{"formula": "W₂PdPt₈", "sg": "C2/m, #12", "xc": "DFT (r2SCAN)", "nearest-neighbour bond length d(W–Pt) [Å]": 2.71, "distance between nearest platinum atoms [Å]": 2.73, "nearest-neighbour bond length d(Pd–Pt) [Å]": 2.79}
{"formula": "Sc₂Mg₃Ag₂Au", "sg": "P4̄m2, #115", "xc": "DFT (r2SCAN)", "nearest-neighbour bond length d(Sc–Ag) [Å]": 2.86, "nearest-neighbour bond length d(Sc–Au) [Å]": 2.86, "nearest-neighbour bond length d(Mg–Ag) [Å]": 2.91, "distance between nearest magnesium atoms [Å]": 2.96}
{"formula": "MnNiP6", "sg": "C2/m", "xc": "DFT (r2SCAN)", "nearest-neighbour bond length d(Mn–P) [Å]": 2.23, "distance between nearest phosphorus atoms [Å]": 2.24, "nearest-neighbour bond length d(Ni–P) [Å]": 2.26}
{"formula": "Tb₃Co₂Ge₄", "sg": "C2/m, #12", "xc": "DFT (r2SCAN)", "nearest-neighbour bond length d(Co–Ge) [Å]": 2.35, "nearest-neighbour bond length d(Tb–Co) [Å]": 2.91, "nearest-neighbour bond length d(Tb–Ge) [Å]": 2.97}
{"formula": "Na₃LaBi₂S₆", "sg": "C2/m, #12", "xc": "DFT (r2SCAN)", "nearest-neighbour bond length d(Bi–S) [Å]": 2.84, "nearest-neighbour bond length d(La–S) [Å]": 2.89, "nearest-neighbour bond length d(Na–S) [Å]": 2.89}
{"formula": "K₇BaY₂B₁₅O₃₀", "sg": "R32, #155", "xc": "DFT (r2SCAN)", "nearest-neighbour bond length d(B–O) [Å]": 1.33, "nearest-neighbour bond length d(Y–O) [Å]": 2.22, "nearest-neighbour bond length d(Ba–O) [Å]": 2.69, "nearest-neighbour bond length d(K–O) [Å]": 2.70}
{"formula": "Tl₂PbZrSe₄", "sg": "C2/c, #15", "xc": "r2SCAN+rVV10", "nearest-neighbour bond length d(Zr–Se) [Å]": 2.67, "nearest-neighbour bond length d(Pb–Se) [Å]": 3.04, "nearest-neighbour bond length d(Tl–Se) [Å]": 3.16}
{"formula": "Tl₂VF₅", "sg": "C2/c, #15", "xc": "r2SCAN+U", "nearest-neighbour bond length d(V–F) [Å]": 1.91, "nearest-neighbour bond length d(Tl–F) [Å]": 2.65}
{"formula": "Ag14ZnGe", "sg": "Amm2", "xc": "DFT (r2SCAN)", "nearest-neighbour bond length d(Ag–Zn) [Å]": 2.85, "nearest-neighbour bond length d(Ag–Ge) [Å]": 2.86, "distance between nearest silver atoms [Å]": 2.87}
{"formula": "CuGa₂Se₃Cl", "sg": "Cm, #8", "xc": "r2SCAN+rVV10", "nearest-neighbour bond length d(Ga–Cl) [Å]": 2.22, "nearest-neighbour bond length d(Cu–Se) [Å]": 2.35, "nearest-neighbour bond length d(Ga–Se) [Å]": 2.39}
{"formula": "Na₂Ag₂ThS₄", "sg": "C2/m, #12", "xc": "DFT (r2SCAN)", "nearest-neighbour bond length d(Ag–S) [Å]": 2.52, "nearest-neighbour bond length d(Th–S) [Å]": 2.81, "nearest-neighbour bond length d(Na–S) [Å]": 2.85}
{"formula": "KCuAm₂S₄", "sg": "Cmcm, #63", "xc": "DFT (r2SCAN)", "nearest-neighbour bond length d(Cu–S) [Å]": 2.30, "nearest-neighbour bond length d(Am–S) [Å]": 2.76, "nearest-neighbour bond length d(K–S) [Å]": 3.20}